{"compound": "aluminium nitride", "system": "B dopant on an Al site adjacent to an Y dopant on an Al site, charge -1, spin 1/2, about Cs symmetry, nucleus: N with 1 B at 1.52 Å, 2 Al at 1.86 Å and 1 Y at 2.17 Å, 1.52 Å from the atom with the most spin", "method": "hybrid DFT (HSE06)", "principal ¹⁴N hyperfine value (smallest in size) [MHz]": 0.43, "principal ¹⁴N hyperfine value (middle in size) [MHz]": 0.60, "principal ¹⁴N hyperfine value (largest in size) [MHz]": 7.74, "core-polarization part of the isotropic ¹⁴N hyperfine coupling [MHz]": -1.64}